Computed values

| Compound | System | Theory | Result |
|---|---|---|---|
| gaseous HfH2F⁺ | singlet, cation of: fluorodihydridohafnium | ωB97X-D3(BJ) | distance between the central Hf atom and a coordinating H atom 1.791 Å; Hf-F internuclear distance 1.826 Å; bond angle ∠(F–Hf–H) 103 deg; H-Hf-H bond angle 104 deg |
| gaseous HfH(NMe2)2⁺ | singlet, cation of: bis(dimethylamido)hydridohafnium | ωB97X-D3(BJ) | distance between the central Hf atom and a coordinating H atom 1.849 Å; distance between the central Hf atom and a coordinating N atom 1.957 Å; bond angle ∠(H–Hf–N) 114 deg; N-Hf-N bond angle 115 deg |
| gaseous HfHCl2⁺ | singlet, cation of: dichlorohydridohafnium | ωB97X-D3(BJ) | Hf-H internuclear distance 1.795 Å; distance between the central Hf atom and a coordinating Cl atom 2.242 Å; Cl-Hf-Cl bond angle 111 deg; smallest angle between Hf–Cl and Hf–H bonds at the same Hf atom 102 deg; largest ∠Cl–Hf–H 103 deg |
| gas-phase reaction Hf(CH3)2Cp2 + SiH(OSiH3)3 → HfH(CH3)Cp2 + Si(CH3)(OSiH3)3 | second reactant: a molecular model of a hydride; surface modeled: silica | ωB97X-D3(BJ) | new Hf–H bond length in the first product 1.86 Å; MBO(Hf–H) for the new bond in the first product 0.96; net atomic charge of Hf in the first product by Hirshfeld partitioning 0.47 e; newly formed Si–C bond distance in product 2 1.84 Å; Si-C Mayer BO (bond formed, product 2) 1.22; reaction-site Si charge in product 2 (Hirshfeld partitioning) 0.57 e |
| the gas-phase reaction HfCl4 + SiH(OSiH3)3 → HfHCl3 + SiCl(OSiH3)3 | second reactant: a molecular model of a hydride; surface modeled: silica | ωB97X-D3(BJ) | new Hf–H bond length in the first product 1.83 Å; MBO(Hf–H) for the new bond in the first product 0.98; net atomic charge of Hf in the first product by Hirshfeld partitioning 0.66 e; newly formed Si–Cl bond distance in product 2 2.06 Å; Si-Cl Mayer BO (bond formed, product 2) 1.12; reaction-site Si charge in product 2 (Hirshfeld partitioning) 0.57 e |